Relaxed structures from a DFT study of interstitial H in amorphous In-Ti oxide (In:Ti = 5:1)

They can include metastable forms and reference structures, such as a clean host or a free molecule. Learned potentials proposed many of the starting structures, and made any amorphous part.

A periodic cell (HIn50O95Ti10, charge -1), relaxed in r2SCAN:
156
Lattice="12.6087 0 0 0 12.6087 0 0 0 12.6087" pbc="T T T"
In 4.734 3.71 0.136
In 6.229 9.115 0.09
In 11.931 2.117 0.3
O 10.651 0.13 0.397
In 2.726 0.689 0.381
O 0.013 4.273 0.367
O 6.882 7.206 0.403
O 1.08 9.83 0.435
O 11.212 7.173 0.689
O 6.754 3.795 0.786
In 12.325 11.397 0.773
In 3.095 9.957 0.907
O 0.722 0.683 0.99
Ti 9.691 8.852 0.957
O 6.657 0.284 1.085
O 1.812 6.942 1.232
O 4.001 2.026 1.297
O 4.544 5.664 1.394
O 8.085 9.952 1.358
O 11.004 9.93 1.54
In 8.858 0.02 1.648
In 7.935 5.894 1.553
O 8.672 2.161 1.662
In 1.59 4.725 1.688
O 5.333 9.854 1.93
O 9.962 5.124 2.006
O 3.062 11.934 2.013
In 5.155 12.001 2.134
H 7.811 9.862 2.282
O 11.448 2.206 2.358
In 6.692 2.444 2.435
O 9.172 7.617 2.371
Ti 11.231 6.575 2.754
O 1.668 3.011 2.991
In 9.9 3.318 3.034
O 12.479 8.098 3
O 2.87 9.402 3.026
O 0.27 11.189 3.018
O 12.528 5.37 3.063
Ti 4.758 5.568 3.139
O 5.04 3.718 3.243
O 6.678 5.948 3.183
In 2.029 7.507 3.282
O 5.517 1.012 3.426
In 3.585 2.188 3.425
In 0.249 1.276 3.506
O 2.716 5.433 3.457
Ti 11.825 9.731 3.574
Ti 4.996 9.284 3.687
O 4.46 7.49 3.83
O 7.904 3.373 3.943
In 2.281 11.242 3.888
O 10.036 9.891 4.076
O 4.612 11.142 4.136
O 2.154 0.731 4.338
O 6.731 9.064 4.288
O 10.573 6.812 4.409
In 8.803 8.113 4.46
In 9.588 12.02 4.476
In 1.119 4.426 4.643
O 11.547 0.215 4.858
In 7.092 4.994 4.987
O 8.224 0.977 5.059
O 12.504 2.729 5.109
O 10.07 3.752 5.175
In 5.511 0.148 5.307
O 5.083 5.327 5.342
O 2.132 7.415 5.349
O 12.474 9.617 5.303
O 4.308 1.915 5.584
Ti 8.632 2.572 5.707
O 8.399 6.301 5.81
O 4.295 9.323 6.023
O 0.121 5.568 6.137
In 4.116 7.117 6.068
O 1.869 11.283 6.058
O 2.213 3.502 6.212
In 10.58 5.645 6.185
O 6.832 11.59 6.304
O 8.548 8.798 6.44
In 6.616 9.528 6.419
In 12.288 11.482 6.397
In 2.498 0.964 6.465
In 4.274 3.785 6.499
In 0.531 7.85 6.536
Ti 11.759 2.21 6.631
O 7.297 3.497 6.604
O 10.013 11.478 6.612
O 4.144 12.13 6.937
O 9.915 1.934 6.975
Ti 3.14 10.291 7.093
O 0.228 0.799 7.218
O 11.183 7.751 7.176
O 5.949 7.639 7.334
O 3.474 5.615 7.427
In 10.054 9.561 7.642
In 1.38 4.719 7.778
O 1.977 8.954 7.77
In 8.028 6.775 7.873
O 12.161 3.387 8.003
In 9.257 0.231 8.071
O 9.843 5.507 8.146
O 11.941 10.357 8.219
In 5.944 12.011 8.234
O 7.338 1.025 8.348
O 2.488 1.679 8.368
O 5.017 3.347 8.471
O 0.8 6.664 8.545
O 6.767 10.082 8.545
In 7.114 3.19 8.702
O 4.051 10.311 8.748
O 6.769 5.483 9.107
O 9.23 8.137 9.088
In 5.264 8.652 9.132
In 11.179 6.906 9.182
In 4.398 5.32 9.288
O 1.346 11.706 9.273
In 0.737 1.112 9.424
O 9.325 11.189 9.44
O 10.809 1.06 9.451
O 2.477 4.224 9.587
O 3.671 7.368 9.565
Ti 1.888 7.869 9.582
In 3.912 2.049 9.819
In 10.755 3.261 9.795
O 4.931 0.092 9.882
Ti 0.168 10.301 9.87
O 8.637 3.283 10.012
In 8.138 9.642 10.247
O 12.321 8.414 10.309
In 3.168 11.469 10.314
O 1.926 9.531 10.407
O 11.588 5.254 10.498
O 6.631 8.124 10.55
O 0.084 2.557 10.78
O 2.453 0.964 10.965
In 10.086 12.424 11.003
In 1.07 4.503 11.102
In 6.999 6.16 11.16
O 1.653 6.726 11.189
O 11.934 11.246 11.161
O 5.439 2.33 11.27
O 4.98 5.412 11.295
O 6.731 10.715 11.46
In 6.254 0.169 11.589
O 8.275 0.787 11.599
O 9.39 9.063 11.864
O 10.347 3.112 12.02
In 8.27 2.88 12.122
O 8.627 5.291 12.153
O 3.912 11.543 12.26
In 3.489 6.602 12.398
O 4.158 8.557 12.408
O 2.713 4.404 12.53
In 10.716 5.196 12.483
In 0.391 7.961 12.465

A periodic cell (HIn50O95Ti10, charge -1), relaxed in HSE06:
156
Lattice="12.6087 0 0 0 12.6087 0 0 0 12.6087" pbc="T T T"
In 4.707 3.679 0.128
In 6.202 9.109 0.085
In 11.913 2.103 0.329
O 10.622 0.122 0.392
In 2.713 0.659 0.36
O 0.003 4.261 0.37
O 6.86 7.21 0.389
O 1.063 9.815 0.398
O 11.219 7.149 0.699
O 6.715 3.737 0.769
In 12.3 11.376 0.755
O 0.705 0.645 0.896
In 3.062 9.944 0.903
Ti 9.663 8.866 0.96
O 6.655 0.244 1.087
O 1.796 6.93 1.234
O 3.934 2.021 1.293
O 4.533 5.651 1.402
O 8.082 9.956 1.36
O 10.996 9.911 1.527
In 7.932 5.937 1.554
In 8.874 0.029 1.698
O 8.649 2.158 1.669
In 1.569 4.722 1.696
O 5.338 9.844 1.939
O 9.95 5.137 2.009
O 3.074 11.921 2.002
In 5.156 11.983 2.141
H 7.799 9.869 2.276
O 11.434 2.194 2.387
In 6.674 2.453 2.45
O 9.152 7.633 2.363
Ti 11.233 6.572 2.748
O 1.635 3.025 3.034
In 9.865 3.325 3.007
O 12.479 8.081 3.007
O 2.873 9.389 3.018
O 0.296 11.113 2.976
O 12.512 5.373 3.072
Ti 4.75 5.542 3.129
O 4.995 3.7 3.224
O 6.663 5.894 3.161
In 2.032 7.5 3.279
O 5.505 1.003 3.423
In 3.557 2.178 3.414
O 2.703 5.432 3.444
In 0.229 1.349 3.598
Ti 11.846 9.715 3.573
Ti 4.992 9.267 3.676
O 4.473 7.476 3.822
O 7.874 3.361 3.95
In 2.265 11.239 3.863
O 10.067 9.901 4.07
O 4.59 11.122 4.125
O 2.14 0.725 4.336
O 6.713 9.068 4.283
O 10.559 6.834 4.385
In 8.816 8.149 4.454
In 9.647 12.017 4.482
In 1.102 4.454 4.663
O 11.623 0.127 4.834
In 7.107 5.001 4.987
O 8.383 1.017 5.064
O 10.03 3.837 5.115
O 12.468 2.756 5.197
In 5.447 0.119 5.291
O 5.092 5.296 5.335
O 2.135 7.384 5.342
O 12.498 9.621 5.295
O 4.274 1.911 5.582
Ti 8.704 2.614 5.701
O 8.373 6.35 5.799
In 4.131 7.098 6.048
O 4.303 9.299 6.019
O 0.099 5.584 6.148
O 1.9 11.282 6.058
O 2.201 3.562 6.222
In 10.569 5.692 6.16
O 6.82 11.612 6.262
O 8.569 8.863 6.405
In 6.631 9.545 6.404
In 12.322 11.466 6.416
In 2.519 0.909 6.472
In 4.256 3.779 6.504
In 0.544 7.863 6.526
O 7.371 3.523 6.609
O 10.052 11.504 6.633
Ti 11.831 2.223 6.753
O 4.167 12.116 6.95
O 9.995 1.989 6.979
Ti 3.156 10.255 7.082
O 11.203 7.784 7.177
O 0.274 0.786 7.256
O 5.973 7.654 7.316
O 3.511 5.623 7.431
In 10.063 9.578 7.637
O 1.993 8.956 7.735
In 1.386 4.767 7.78
In 8.025 6.787 7.87
In 9.286 0.265 8.064
O 12.215 3.4 8.086
O 9.845 5.564 8.111
O 11.953 10.362 8.239
In 5.998 12.03 8.209
O 7.369 1.05 8.316
O 2.555 1.677 8.352
O 5.044 3.359 8.469
O 0.804 6.694 8.54
O 6.753 10.093 8.525
In 7.153 3.228 8.68
O 4.033 10.282 8.734
O 6.783 5.501 9.114
O 9.219 8.166 9.059
In 5.272 8.64 9.099
In 11.182 6.915 9.168
In 4.375 5.312 9.302
O 9.287 11.211 9.445
O 1.318 11.731 9.373
O 10.759 1.079 9.464
In 0.844 1.153 9.47
O 2.437 4.272 9.579
O 3.669 7.375 9.551
Ti 1.895 7.86 9.591
In 4.005 1.99 9.787
In 10.758 3.237 9.85
O 4.979 0.043 9.878
Ti 0.145 10.293 9.895
O 8.64 3.316 10.025
In 8.131 9.639 10.244
O 12.299 8.408 10.317
In 3.18 11.445 10.289
O 1.903 9.516 10.369
O 11.566 5.253 10.505
O 6.62 8.123 10.531
O 0.082 2.539 10.805
O 2.525 1.001 10.949
In 10.061 12.431 11.002
In 1.06 4.494 11.113
In 6.98 6.164 11.161
O 1.656 6.741 11.189
O 11.871 11.2 11.164
O 5.432 2.295 11.284
O 4.965 5.402 11.296
O 6.727 10.695 11.467
In 6.283 0.149 11.598
O 8.26 0.814 11.567
O 9.353 9.02 11.877
In 8.253 2.878 12.125
O 10.336 3.11 12.052
O 8.599 5.295 12.181
O 3.84 11.503 12.236
In 3.477 6.588 12.419
O 4.139 8.536 12.445
O 2.698 4.413 12.543
In 10.698 5.194 12.486
In 0.378 7.945 12.467

A periodic cell (HIn50O95Ti10, charge -1), relaxed in r2SCAN:
156
Lattice="12.6087 0 0 0 12.6087 0 0 0 12.6087" pbc="T T T"
In 4.733 3.677 0.069
O 8.518 9.713 0.065
In 11.947 2.109 0.277
O 10.684 0.124 0.409
In 2.723 0.688 0.36
O 0.056 4.198 0.373
O 6.663 7.142 0.402
O 1.073 9.796 0.402
O 6.733 3.785 0.715
O 11.442 6.941 0.774
In 3.084 9.973 0.823
In 12.339 11.356 0.792
O 6.507 0.365 0.901
In 8.649 0.174 1.124
O 0.73 0.669 1.073
O 1.883 6.915 1.223
O 3.993 2.043 1.263
O 4.547 5.597 1.413
In 7.991 6.112 1.541
O 8.655 2.175 1.639
O 11.004 9.896 1.567
In 1.654 4.718 1.665
Ti 9.217 9.695 1.743
O 5.538 9.832 1.862
O 9.919 5.206 2.039
O 3.126 11.917 1.977
In 5.227 11.954 2.091
O 11.446 2.233 2.333
In 6.701 2.521 2.425
O 8.845 7.97 2.365
O 8.464 11.276 2.557
Ti 11.37 6.507 2.704
O 2.965 9.387 2.933
O 1.753 3.028 2.975
In 9.911 3.345 3.007
O 12.576 8.023 3.043
O 0.342 11.034 2.989
O 12.58 5.278 3.062
Ti 4.833 5.556 3.142
O 6.76 5.916 3.207
O 5.091 3.7 3.304
In 2.149 7.491 3.261
O 5.609 0.975 3.369
In 0.385 1.396 3.377
In 3.653 2.154 3.382
O 2.764 5.413 3.483
Ti 5.068 9.244 3.575
Ti 11.877 9.636 3.558
O 4.481 7.461 3.778
In 2.336 11.21 3.844
O 7.961 3.374 3.94
O 10.037 9.832 3.961
H 11.329 12.208 4.001
O 4.653 11.069 4.083
O 2.211 0.7 4.275
O 10.51 6.767 4.312
O 6.703 8.954 4.33
In 8.77 8.01 4.49
O 11.763 0.125 4.681
In 1.182 4.426 4.652
O 8.566 0.897 4.787
In 8.836 11.398 4.878
In 7.176 4.978 5.043
O 12.546 2.711 5.059
In 5.477 0.098 5.239
O 10.128 3.736 5.208
O 2.16 7.46 5.33
O 12.429 9.592 5.324
O 5.161 5.353 5.363
O 4.318 1.885 5.531
Ti 8.729 2.471 5.612
O 8.398 6.38 5.939
O 1.902 11.278 6.037
O 6.982 11.522 5.999
O 0.141 5.58 6.118
In 4.13 7.106 6.063
O 4.335 9.275 6.073
O 2.233 3.465 6.213
In 10.589 5.676 6.184
O 8.641 9.213 6.195
In 2.496 0.965 6.399
In 4.3 3.775 6.421
In 6.581 9.44 6.425
In 12.329 11.439 6.416
O 7.369 3.371 6.546
In 0.535 7.826 6.52
Ti 11.769 2.295 6.605
O 10.107 11.491 6.648
O 4.237 12.084 6.865
O 9.952 1.894 6.951
O 0.143 0.801 7.128
Ti 3.14 10.243 7.089
O 11.159 7.706 7.165
O 3.461 5.604 7.393
O 6.023 7.602 7.421
O 1.989 8.938 7.737
In 10.064 9.528 7.682
In 1.41 4.719 7.77
O 12.19 3.424 7.989
In 9.342 0.229 8.109
In 8.024 6.657 8.052
O 9.881 5.469 8.196
O 11.966 10.276 8.224
In 5.93 12.012 8.193
O 7.377 0.93 8.285
O 2.425 1.591 8.317
O 5.005 3.317 8.377
O 0.811 6.672 8.538
O 6.792 10.129 8.46
In 7.091 3.095 8.651
O 4.045 10.318 8.738
O 9.209 8.179 9.137
In 4.436 5.301 9.234
O 6.749 5.365 9.156
In 11.222 6.884 9.198
In 5.298 8.7 9.172
O 1.294 11.684 9.247
In 0.675 1.09 9.387
O 10.875 1.052 9.432
O 3.721 7.365 9.508
O 9.39 11.151 9.486
O 2.516 4.168 9.567
Ti 1.948 7.83 9.578
O 4.838 0.174 9.755
In 3.811 2.13 9.761
In 10.759 3.307 9.771
Ti 0.163 10.245 9.89
O 8.642 3.194 9.954
In 3.13 11.529 10.245
In 8.107 9.74 10.31
O 12.23 8.408 10.378
O 1.912 9.494 10.364
O 11.632 5.241 10.509
O 6.726 8.104 10.524
O 0.059 2.554 10.756
O 2.402 1.004 10.947
In 10.189 12.434 10.989
O 5.45 2.362 11.144
In 1.091 4.47 11.093
In 6.953 6.106 11.196
O 1.691 6.719 11.159
O 6.449 10.741 11.215
O 11.957 11.22 11.191
O 4.94 5.407 11.264
In 6.152 0.232 11.443
O 8.304 0.729 11.613
O 10.325 3.106 12.014
In 8.237 2.961 12.051
O 8.655 5.364 12.158
O 3.841 11.559 12.183
O 4.148 8.572 12.338
In 3.533 6.595 12.409
O 2.729 4.397 12.493
In 10.75 5.158 12.497
In 0.408 7.916 12.464
In 6.225 9.103 12.57

A periodic cell (HIn50O95Ti10, charge -1), relaxed in r2SCAN:
156
Lattice="12.6087 0 0 0 12.6087 0 0 0 12.6087" pbc="T T T"
In 6.202 9.161 0.042
In 4.726 3.701 0.125
In 11.916 2.111 0.313
O 10.676 0.145 0.376
In 2.735 0.677 0.393
O 0.031 4.231 0.377
O 6.771 7.239 0.418
O 1.084 9.842 0.417
O 11.396 7.007 0.746
O 6.733 3.762 0.77
In 12.316 11.389 0.784
In 3.093 9.956 0.902
O 6.523 0.393 1.045
O 0.731 0.69 1.07
Ti 9.405 9.202 1.069
O 1.868 6.948 1.242
O 3.963 2.05 1.308
O 8.147 10.45 1.282
O 4.543 5.636 1.406
In 8.716 12.568 1.413
In 7.954 6.016 1.549
O 11.018 9.951 1.578
O 8.655 2.117 1.666
In 1.604 4.736 1.686
O 5.337 9.833 1.906
O 9.928 5.16 2.026
O 3.084 11.918 2.016
In 5.181 11.962 2.156
O 9.055 7.76 2.295
O 11.444 2.247 2.367
In 6.674 2.425 2.424
Ti 11.285 6.565 2.71
O 1.681 3.017 3.002
In 9.859 3.326 3.008
O 12.529 8.084 3.02
O 2.885 9.385 3.022
O 0.306 11.169 3.022
O 12.546 5.352 3.074
Ti 4.766 5.546 3.146
O 6.69 5.923 3.179
O 5.052 3.697 3.266
In 2.061 7.485 3.302
O 5.527 0.981 3.449
In 0.341 1.296 3.359
In 3.6 2.176 3.433
O 2.722 5.405 3.478
Ti 11.831 9.711 3.535
Ti 5.002 9.257 3.661
O 4.453 7.465 3.831
In 2.289 11.216 3.892
O 7.885 3.31 3.969
O 10.057 9.835 4.081
O 4.611 11.104 4.145
O 2.157 0.715 4.323
O 10.52 6.844 4.334
O 6.69 9.022 4.323
In 9.309 11.871 4.297
In 8.759 8.126 4.414
O 11.515 0.078 4.61
In 1.083 4.387 4.652
In 7.111 4.976 4.984
H 11.107 0.812 5.092
O 12.458 2.628 5.113
O 10.057 3.844 5.128
O 8.362 0.989 5.213
In 5.476 0.118 5.321
O 12.5 9.622 5.292
O 5.101 5.312 5.354
O 2.142 7.388 5.373
O 4.281 1.902 5.59
Ti 8.699 2.629 5.729
O 8.372 6.329 5.812
O 0.097 5.536 6.142
In 10.555 5.729 6.143
In 4.134 7.106 6.074
O 4.285 9.306 6.066
O 1.868 11.309 6.074
O 2.175 3.488 6.233
O 6.854 11.59 6.28
O 8.547 8.833 6.403
In 6.603 9.52 6.428
In 12.296 11.419 6.415
In 2.487 0.93 6.465
In 4.254 3.776 6.485
In 0.534 7.861 6.53
O 7.364 3.525 6.647
O 10.072 11.496 6.552
Ti 11.883 2.343 6.777
O 10.072 1.989 6.965
O 4.159 12.122 6.951
Ti 3.134 10.282 7.121
O 0.163 0.772 7.174
O 11.181 7.747 7.154
O 3.483 5.601 7.432
O 5.953 7.624 7.354
In 10.037 9.564 7.612
In 1.424 4.771 7.797
O 1.952 8.976 7.776
In 8.015 6.758 7.883
In 9.301 0.245 7.99
O 9.846 5.511 8.131
O 12.283 3.45 8.171
O 11.922 10.324 8.233
In 5.984 12.016 8.238
O 7.391 1.017 8.368
O 2.426 1.648 8.366
O 5.011 3.332 8.448
O 0.803 6.683 8.542
O 6.771 10.081 8.536
In 7.105 3.18 8.722
O 4.043 10.303 8.764
O 6.769 5.462 9.129
O 9.234 8.142 9.066
In 5.269 8.659 9.142
In 11.173 6.902 9.178
In 4.429 5.317 9.288
O 1.33 11.695 9.26
O 10.826 1.077 9.437
O 9.318 11.209 9.411
In 0.705 1.083 9.467
O 3.674 7.362 9.54
O 2.511 4.201 9.609
Ti 1.894 7.862 9.605
O 4.904 0.118 9.838
In 3.858 2.074 9.799
In 10.748 3.274 9.853
Ti 0.161 10.275 9.878
O 8.624 3.241 10.047
O 12.315 8.403 10.318
In 8.17 9.639 10.264
In 3.158 11.477 10.305
O 1.923 9.529 10.409
O 11.587 5.248 10.508
O 6.649 8.123 10.534
O 0.071 2.524 10.835
O 2.432 0.953 10.977
In 10.097 12.43 10.972
In 1.075 4.483 11.113
O 5.406 2.333 11.234
In 6.993 6.176 11.183
O 1.666 6.724 11.19
O 11.933 11.246 11.154
O 4.982 5.42 11.301
O 6.666 10.732 11.374
In 6.195 0.187 11.561
O 8.281 0.719 11.711
O 9.299 8.962 11.922
O 10.326 3.127 12.049
In 8.255 2.877 12.151
O 8.614 5.325 12.178
O 3.911 11.55 12.244
In 3.513 6.608 12.411
O 4.139 8.58 12.36
O 2.718 4.411 12.527
In 10.721 5.197 12.501
In 0.406 7.957 12.487

A periodic cell (HIn50O95Ti10, charge -1), relaxed in HSE06:
156
Lattice="12.6087 0 0 0 12.6087 0 0 0 12.6087" pbc="T T T"
In 6.14 9.153 0.014
In 4.69 3.664 0.107
O 10.685 0.173 0.343
In 11.907 2.108 0.336
In 2.701 0.65 0.382
O 0.029 4.226 0.384
O 6.756 7.255 0.402
O 1.052 9.819 0.408
O 6.673 3.705 0.732
O 11.406 6.981 0.766
In 12.292 11.375 0.787
In 3.047 9.944 0.901
O 6.469 0.397 1.018
O 0.71 0.669 1.063
Ti 9.373 9.257 1.076
O 1.85 6.93 1.246
In 8.678 0.028 1.276
O 3.893 2.039 1.303
O 8.162 10.521 1.284
O 4.536 5.632 1.417
O 8.622 2.16 1.632
In 7.964 6.096 1.556
O 10.995 9.962 1.599
In 1.592 4.731 1.698
O 5.35 9.833 1.91
O 9.915 5.191 2.04
O 3.08 11.899 2.007
In 5.166 11.951 2.147
O 8.997 7.836 2.306
O 11.416 2.247 2.386
In 6.647 2.436 2.421
Ti 11.306 6.564 2.718
O 1.658 3.033 3.039
In 9.817 3.339 2.975
O 12.526 8.08 3.032
O 2.887 9.37 3.014
O 0.304 11.114 3.029
O 12.544 5.357 3.092
Ti 4.773 5.523 3.136
O 5.014 3.676 3.246
O 6.693 5.851 3.156
In 2.066 7.478 3.299
O 5.52 0.964 3.443
In 0.304 1.361 3.435
In 3.571 2.164 3.42
O 2.722 5.408 3.47
Ti 5.004 9.245 3.647
Ti 11.836 9.702 3.562
O 4.483 7.456 3.823
In 2.272 11.208 3.874
O 7.867 3.264 3.976
In 9.404 11.956 3.96
O 10.066 9.908 4.102
O 4.577 11.083 4.127
O 2.125 0.703 4.319
O 10.509 6.879 4.314
O 6.678 9.05 4.326
In 8.776 8.184 4.423
O 11.531 0.064 4.629
In 1.088 4.419 4.676
In 7.141 4.953 4.982
H 11.04 0.712 5.149
O 10.035 3.888 5.085
O 8.691 0.975 5.159
O 12.454 2.663 5.175
In 5.382 0.082 5.301
O 5.125 5.284 5.348
O 12.496 9.605 5.306
O 2.154 7.367 5.365
O 4.233 1.894 5.576
Ti 8.795 2.622 5.707
O 8.36 6.347 5.799
In 10.55 5.764 6.126
In 4.158 7.092 6.055
O 4.298 9.292 6.067
O 1.877 11.282 6.071
O 2.181 3.541 6.245
O 0.084 5.551 6.153
O 6.814 11.639 6.254
O 8.562 8.861 6.399
In 6.628 9.557 6.416
In 2.477 0.89 6.468
In 4.25 3.77 6.481
In 0.553 7.853 6.532
In 12.316 11.382 6.466
O 7.425 3.483 6.621
O 10.181 11.489 6.699
Ti 11.928 2.328 6.835
O 10.115 2.077 7.037
O 4.144 12.112 6.961
Ti 3.146 10.247 7.109
O 0.2 0.752 7.185
O 11.203 7.754 7.163
O 5.98 7.645 7.333
O 3.522 5.606 7.433
In 10.059 9.563 7.628
O 1.988 8.948 7.746
In 1.438 4.788 7.807
In 8.02 6.78 7.872
In 9.348 0.263 8.004
O 9.845 5.559 8.105
O 12.336 3.433 8.208
In 6.017 12.046 8.213
O 11.978 10.248 8.287
O 7.434 1.025 8.353
O 2.454 1.636 8.356
O 5.043 3.335 8.433
O 0.817 6.686 8.549
O 6.758 10.106 8.518
In 7.151 3.199 8.679
O 4.022 10.283 8.754
O 6.783 5.479 9.131
O 9.223 8.166 9.061
In 5.276 8.657 9.097
In 11.179 6.901 9.173
In 4.436 5.309 9.29
O 1.292 11.706 9.364
In 0.763 1.106 9.503
O 10.832 1.084 9.461
O 3.689 7.362 9.531
O 9.282 11.233 9.458
O 2.506 4.219 9.61
Ti 1.919 7.836 9.608
O 4.925 0.092 9.821
In 3.898 2.05 9.767
In 10.762 3.251 9.886
Ti 0.15 10.236 9.931
O 8.63 3.25 10.048
In 8.153 9.647 10.272
In 3.16 11.469 10.28
O 12.29 8.367 10.363
O 1.91 9.49 10.383
O 11.571 5.236 10.511
O 6.625 8.134 10.521
O 0.077 2.516 10.863
O 2.474 0.988 10.972
In 10.112 12.424 10.966
In 1.077 4.47 11.123
O 5.381 2.307 11.226
In 6.973 6.187 11.184
O 1.68 6.716 11.188
O 11.883 11.179 11.187
O 4.973 5.411 11.299
O 6.645 10.733 11.393
In 6.198 0.193 11.543
O 8.277 0.73 11.721
O 9.251 8.98 11.949
In 8.241 2.915 12.141
O 10.32 3.137 12.068
O 8.588 5.337 12.206
O 3.826 11.512 12.225
In 3.502 6.584 12.427
O 4.101 8.555 12.402
O 2.708 4.414 12.543
In 10.71 5.197 12.505
In 0.4 7.93 12.482
